DFT results

SiC (F-43m), antiphase boundary on (110), after sliding sideways from the ideal structure, under 2% compressive biaxial strain in the plane, repeated every 30 Å / r2SCAN (remark: not checked against measurements; a shift away from the gap comes only from the repetition; not converged with the faults' spacing) / computed band gap narrowing 0.639 eV / valence band edge relative to the perfect crystal's 0.679 eV / conduction band edge relative to the perfect crystal's 0.040 eV